DFT results

When electrons in AgCNH2S2 (I-42d) is calculated with HSE06 + spin-orbit coupling, the Seebeck coefficient (1e+18 cm⁻³ doping, 900 K) is -650 μV K⁻¹, the Seebeck coefficient (1e+19 cm⁻³ doping, 900 K) is -452 μV K⁻¹, the Seebeck coefficient (1e+20 cm⁻³ doping, 900 K) is -257 μV K⁻¹ and the Seebeck coefficient (1e+21 cm⁻³ doping, 900 K) is -80 μV K⁻¹.
When free carriers (electrons) in ZnBeS2 (Pna2_1) is calculated with r2SCAN + spin-orbit coupling, the Seebeck coefficient (1e+18 cm⁻³ doping, 900 K) is -744 μV K⁻¹, the Seebeck coefficient (1e+19 cm⁻³ doping, 900 K) is -546 μV K⁻¹, the Seebeck coefficient (1e+20 cm⁻³ doping, 900 K) is -349 μV K⁻¹ and the Seebeck coefficient (1e+21 cm⁻³ doping, 900 K) is -163 μV K⁻¹.
We ran r2SCAN + spin-orbit coupling on free carriers (electrons) in Pt2S3 (R-3m) (remark: The undoped crystal's own electrons and holes change the coefficient by 10 μV/K or more up to 10²¹ per cm³ at 300 K, up to 10²¹ at 600 K and up to 10²¹ at 900 K, and the second set's often at heavier doping and lower temperature too. Those values, of which some even have their sign reversed, hang on the overlap, and on giving electrons and holes the same relaxation time. r2SCAN can close a real gap. HSE06 gives these bands no gap) and found that its Seebeck coefficient (1e+18 cm⁻³ doping, 900 K) is 26 μV K⁻¹, its Seebeck coefficient (1e+19 cm⁻³ doping, 900 K) is 26 μV K⁻¹, its Seebeck coefficient (1e+20 cm⁻³ doping, 900 K) is 26 μV K⁻¹ and its Seebeck coefficient (1e+21 cm⁻³ doping, 900 K) is 29 μV K⁻¹.
When free carriers (electrons) in 4H-ZnS is calculated with r2SCAN + spin-orbit coupling, the Seebeck coefficient (1e+19 cm⁻³ doping, 900 K) is -241 μV K⁻¹ and the Seebeck coefficient (1e+20 cm⁻³ doping, 900 K) is -90 μV K⁻¹.
We ran r2SCAN + spin-orbit coupling on holes in DyCuOSe (P4/nmm) and found that its Seebeck coefficient (1e+18 cm⁻³ doping, 900 K) is 730 μV K⁻¹, its Seebeck coefficient (1e+19 cm⁻³ doping, 900 K) is 532 μV K⁻¹, its Seebeck coefficient (1e+20 cm⁻³ doping, 900 K) is 337 μV K⁻¹ and its Seebeck coefficient (1e+21 cm⁻³ doping, 900 K) is 158 μV K⁻¹.
When free carriers (electrons) in ordered Cd0.5Zn0.5GeP2 (I-4) is calculated with r2SCAN + spin-orbit coupling, the Seebeck coefficient (1e+18 cm⁻³ doping, 900 K) is -612 μV K⁻¹, the Seebeck coefficient (1e+19 cm⁻³ doping, 900 K) is -417 μV K⁻¹, the Seebeck coefficient (1e+20 cm⁻³ doping, 900 K) is -243 μV K⁻¹ and the Seebeck coefficient (1e+21 cm⁻³ doping, 900 K) is -129 μV K⁻¹.
We ran HSE06 + spin-orbit coupling on free carriers (electrons) in CuBS2 (I-42d) and found that its Seebeck coefficient (1e+18 cm⁻³ doping, 900 K) is -560 μV K⁻¹, its Seebeck coefficient (1e+19 cm⁻³ doping, 900 K) is -365 μV K⁻¹, its Seebeck coefficient (1e+20 cm⁻³ doping, 900 K) is -199 μV K⁻¹ and its Seebeck coefficient (1e+21 cm⁻³ doping, 900 K) is -99 μV K⁻¹.
We ran hybrid DFT (HSE06) on free carriers (electrons) in KNdTe2 (R-3m) and found that its Seebeck coefficient (1e+18 cm⁻³ doping, 900 K) is -670 μV K⁻¹, its Seebeck coefficient (1e+19 cm⁻³ doping, 900 K) is -472 μV K⁻¹, its Seebeck coefficient (1e+20 cm⁻³ doping, 900 K) is -278 μV K⁻¹ and its Seebeck coefficient (1e+21 cm⁻³ doping, 900 K) is -112 μV K⁻¹.
We ran r2SCAN + spin-orbit coupling on holes in Ba2Cu2ThS5 (C2/m) (remark: The undoped crystal's own electrons and holes change the coefficient by 10 μV/K or more up to 10¹⁸ per cm³ at 900 K, and the second set's often at heavier doping and lower temperature too. Those values hang on the gap, and on giving electrons and holes the same relaxation time. r2SCAN usually makes a gap too narrow. HSE06 gives these bands a gap of 1.72 eV) and found that its Seebeck coefficient (1e+18 cm⁻³ doping, 900 K) is 580 μV K⁻¹, its Seebeck coefficient (1e+19 cm⁻³ doping, 900 K) is 548 μV K⁻¹, its Seebeck coefficient (1e+20 cm⁻³ doping, 900 K) is 354 μV K⁻¹ and its Seebeck coefficient (1e+21 cm⁻³ doping, 900 K) is 168 μV K⁻¹.
When free carriers (electrons) in ZnInGaTe2Se2 (P1) is calculated with HSE06 + spin-orbit coupling, the Seebeck coefficient (1e+18 cm⁻³ doping, 900 K) is -458 μV K⁻¹, the Seebeck coefficient (1e+19 cm⁻³ doping, 900 K) is -274 μV K⁻¹ and the Seebeck coefficient (1e+20 cm⁻³ doping, 900 K) is -152 μV K⁻¹.
When free carriers (electrons) in BaAg2GeS4 (I-42m) is calculated with HSE06 + spin-orbit coupling, the Seebeck coefficient (1e+18 cm⁻³ doping, 900 K) is -457 μV K⁻¹, the Seebeck coefficient (1e+19 cm⁻³ doping, 900 K) is -264 μV K⁻¹ and the Seebeck coefficient (1e+20 cm⁻³ doping, 900 K) is -108 μV K⁻¹.
When free carriers (electrons) in Al4As2O9 (Pbam) is calculated with r2SCAN + spin-orbit coupling, the Seebeck coefficient (1e+18 cm⁻³ doping, 900 K) is -623 μV K⁻¹, the Seebeck coefficient (1e+19 cm⁻³ doping, 900 K) is -426 μV K⁻¹, the Seebeck coefficient (1e+20 cm⁻³ doping, 900 K) is -234 μV K⁻¹ and the Seebeck coefficient (1e+21 cm⁻³ doping, 900 K) is -88 μV K⁻¹.